Computed values

* barium titanium oxide Ba$_4$Ti$_3$O$_{10}$ [Fmm2, No. 42]: r2SCAN meta-GGA d$_{NN}$(Ti–O) 1.86 Å, d$_{NN}$(Ba–O) 2.73 Å
* vanadium hydride VH$_2$ [I4/mmm, No. 139]: r2SCAN meta-GGA d$_{NN}$(V–H) 1.86 Å
* TiSn(PO$_4$)$_2$ [P2$_1$/m, No. 11]: r2SCAN+rVV10 d$_{NN}$(P–O) 1.48 Å, d$_{NN}$(Ti–O) 1.86 Å, d$_{NN}$(Sn–O) 2.12 Å
* Ta$_4$SiTe$_4$ [Pbam, No. 55]: r2SCAN+rVV10 minimum Si–Si interatomic distance 2.40 Å, d$_{NN}$(Ta–Si) 2.58 Å, d$_{NN}$(Ta–Te) 2.83 Å